First-principles data

compound; method; remark; theoretical insulator gap [eV]
4H-SiC channel with an amorphous Si0.8Sc0.2O1.38N0.35 dielectric; dielectric-dependent PBE0; a learned potential made the glass; 7.23
4H-SiC channel with an amorphous Al0.5Si0.5O0.7N0.7 dielectric; dielectric-dependent PBE0; a learned potential made the glass; 5.86
GaN channel with an amorphous Al0.7La0.3O0.91N0.39 dielectric; dielectric-dependent PBE0; a learned potential made the glass; 4.72
4H-SiC channel with an amorphous Ba2La2O5 dielectric; dielectric-dependent PBE0; a learned potential made the glass; 4.25
GaN channel with an amorphous HfO2 dielectric; dielectric-dependent PBE0; a learned potential made the glass; 6.24
amorphous Ba0.8Sc0.2O1.1 on 4H-SiC; dielectric-dependent PBE0; a learned potential made the glass; 4.36
GaN channel with an amorphous BeTiO3 dielectric; dielectric-dependent PBE0; a learned potential made the glass; 5.20
amorphous Si0.7Sr0.3O1.7 on GaN; dielectric-dependent PBE0; a learned potential made the glass; 7.92
4H-SiC channel with an amorphous Al0.6Y0.4O0.91N0.39 dielectric; dielectric-dependent PBE0; a learned potential made the glass; 4.67
4H-SiC channel with an amorphous SiTiO4 dielectric; dielectric-dependent PBE0; a learned potential made the glass; 6.58
GaN channel with an amorphous Ta0.7Si0.3O2.35 dielectric; dielectric-dependent PBE0; a learned potential made the glass; 6.19
GaN channel with an amorphous Si0.6Al0.4O1.8 dielectric; dielectric-dependent PBE0; a learned potential made the glass; 8.71
4H-SiC channel with an amorphous La0.6Al0.4O1.5 dielectric; dielectric-dependent PBE0; a learned potential made the glass; 5.97